Simulation summary

Task: estimate the PBE0-D3(BJ) result for the gas-phase reaction CCl2 → CCl + Cl.
Answer: C-Cl bond length to the leaving ligand in the reactant 1.708 Å, cumulative Wiberg-Mayer bond order of the leaving ligand to the remaining fragment 1.35, relaxed bond stiffness (inverse compliance) of the bond being cleaved 299 N/m, Σq_Bader over the atoms of the leaving ligand, reactant state -0.15 e and De (frozen fragment geometries) 338 kJ mol⁻¹